DFT results

delafossite AlAuO2 [R-3m] by DFT-PBE → bulk elastic modulus 170 GPa
ZrPtS4, sheet, +1.6% uniaxial strain along a shortest lattice vector by DFT-PBE → E_vac − E_VBM 6.08 eV
Li2TaNbO6 [R-3], +1.6% biaxial strain in the (0001) plane by DFT-PBEsol → strain component in the direction normal to (0001) -1.138 %
SnZrGe2Si2N8 [Pm] by r2SCANh → theoretical bandgap 2.96 eV
hexagonal NbAl2 [P6/mmm], same cell size and shape as Al2Mo by RPBE → average DOS within approximately ±0.2 eV of the Fermi level 0.548 states/eV per atom, average Fermi velocity 4.644 10⁵ m/s
orthorhombic HfO2 [Pca2_1], +1.6% equibiaxial strain in (010) by WC → directional harmonic mean hole mass ⟨1/mh*⟩⁻¹ 2.101 m_e, elastic strain energy 6.917 meV/atom, avg. in-plane stress (+ = tension) 6.106 GPa
monoclinic SnGeSi2O8 [C2], biaxially strained by +3% in the (001) plane, cell otherwise fixed by HSE06@PBE → theoretical bandgap 5.14 eV
SrPbHf2O6 [P4/mmm] by DFT-r2SCAN (remark: doubtful) → formation energy from the elements -3.17 eV per atom
rhombohedral TiBi2ScO6 [R3], -4.5% equibiaxial strain in (0001) by DFT-PBE → average DOS within approximately ±0.2 eV of the Fermi level 0.556 states/eV per atom, elastic strain energy 30.20 meV/atom, avg. in-plane stress (+ = tension) -6.800 GPa
hcp Hf [P6_3/mmc] by RPBE → theoretical bandgap 0.00 eV; vs lab value: band gap 0 eV (hcp, a metal, no gap)
monoclinic NiCoGeSi [Pm], sheared by +6.75% between the [001] and [010] axes by DFT-PBE → average DOS within approximately ±0.2 eV of the Fermi level 0.385 states/eV per atom
spinel Rh2CdO4, same cell size and shape as ZnRh2O4 by DFT-PBEsol (remark: doubtful) → static dielectric constant ε0 11.6
rhombohedral Hf2ZnMgO6 [R3] by SevenNet-l3i5 (machine-learned potential) → formation energy from the elements -2.89 eV per atom
trigonal VZrS4 [P-3m1] by DFT-HSE06 → net spin moment 0.17 μB/atom
α-GaN, -1% equibiaxial strain in (0001) by DFT-PBE → lowest ω_opt(Γ) (< 0 if imaginary) 135.2 1/cm, average high-frequency dielectric constant 5.938, polarization-averaged long-wavelength refractive index 2.437; vs lab value: unstrained GaN (hexagonal, P63mc): electronic permittivity 5.35 (298 K); unstrained GaN (wurtzite, P63mc): refractive index 2.5
BaZrTe3 [Pnma] by DFT-r2SCAN → θD from the mean sound velocity 184.9 K